compound  symmetry  functional  bulk modulus [GPa]
C14H11GdN2O11  P-1  r2SCAN+rVV10  32
LaTa2Ru2  I4/mmm  DFT-r2SCAN  143
Y5Cu4Zn  P4/mmm  DFT-r2SCAN  73
Ca5Sn2Te2  Cmce  r2SCAN+rVV10  42